Within SevenNet-0+D3(BJ) (machine-learned potential), ordered ScGa₀.₅Al₀.₅O₃ [No. 146] is found to have a B0 of 203 GPa.
InAlAsSb [R3m] (on the lattice of InGaAsSb) was studied in DFT (LDA), where its B0 equals 59 GPa.
Ba₃Ti₂SnO₉ [No. 25] was studied in rigid-ion Morse (force field) (remark: doubtful), where its B0 equals 159 GPa.
Within DFT (r2SCAN), A15 Nb₃Si [No. 223] is found to have a B0 of 189 GPa.
Measurements on BaCuO2 (Im-3m) find a bulk modulus of 114 GPa. barium cuprate [No. 51] was studied in MACE-MPA-0 (machine-learned potential), where its B0 equals 83 GPa.
Zn₃SSeTe [No. 156] was studied in Stillinger-Weber (force field), where its B0 equals 93 GPa.
Al3PAsSb [Imm2] was studied in PET-MAD-S 1.6 (machine-learned potential), where its B0 equals 64 GPa.
Within PBE+D3(BJ), In2TeSe [R3m] is found to have a B0 of 25 GPa.